DFT results

With HSEsol, we obtain for L12 TiAl3 (Pm-3m) a V/N of 15.2 Å³/atom.
With r2SCAN meta-GGA, we obtain for Cd5HgS4Te2 (P1) a V/N of 28.4 Å³/atom.
With MACE-MPA-0 (machine-learned potential), we obtain for Y4AsBiSb2 (Cmmm, #65) (ε_biax = -1.2% in the (001) plane) a V/N of 28.7 Å³/atom.
With GGA-PBEsol, we obtain for Hg3S2Se (Imm2, #44) a V/N of 26.5 Å³/atom.
Calculations on Mo3Cu (Pm-3n, #223) with AM05 yield a V/N of 14.3 Å³/atom.
Calculations on AlBN2 (P3m1) with PET-OMat-S (machine-learned potential) yield a V/N of 8.4 Å³/atom.
With r2SCAN meta-GGA, we obtain for Nb4AlSnC2 (P-6m2, #187) a V/N of 15.2 Å³/atom.
With PET-OMat-S (machine-learned potential), we obtain for WFeIrRh (I-4m2, #119) a V/N of 14.1 Å³/atom.